First-principles data

| Compound | Case | Functional | Remark | Result |
|---|---|---|---|---|
| a free-standing (100) film of 12 cation layers cut from antipolar orthorhombic (Pbca) ZrO2 | indexed on a 10.1 × 5.3 × 5.1 Å cell, bare | r2SCAN+rVV10 | not checked against measurements | average bond length in cation layer 1 from the surface (averaged over both surfaces) 2.088 angstrom; average bond length in cation layer 2 from the surface (averaged over both surfaces) 2.146 angstrom; average bond length in cation layer 3 from the surface (averaged over both surfaces) 2.153 angstrom; average bond length in cation layer 4 from the surface (averaged over both surfaces) 2.150 angstrom; average bond length in cation layer 5 from the surface (averaged over both surfaces) 2.150 angstrom; average bond length in cation layer 6 from the surface (averaged over both surfaces) 2.150 angstrom |
| slab model of the tetragonal HfO2 (100) surface (P42/nmc, free-standing, 7 cation layers) | indices based on a 3.6 × 3.6 × 5.2 Å unit cell, bare surfaces | r2SCAN+rVV10 | not checked against measurements | average bond length in cation layer 1 from the surface (averaged over both surfaces) 2.105 angstrom; average bond length in cation layer 2 from the surface (averaged over both surfaces) 2.140 angstrom; average bond length in cation layer 3 from the surface (averaged over both surfaces) 2.101 angstrom; average bond length in cation layer 4 from the surface (averaged over both surfaces) 2.165 angstrom |
| unsupported (111) nanosheet comprising 3 cationic layers of orthorhombic Pca21-Hf0.5Zr0.5O2 | polar axis c, Hf and Zr in alternate planes, in-plane lattice relaxed, with areas as cut, bare | r2SCAN+rVV10 | not checked against measurements | ⟨d_bond⟩ in cation layer 1 from the P+ face 2.107 angstrom; ⟨d_bond⟩ in cation layer 2 from the P+ face 2.116 angstrom; ⟨d_bond⟩ in cation layer 3 from the P+ face 2.103 angstrom |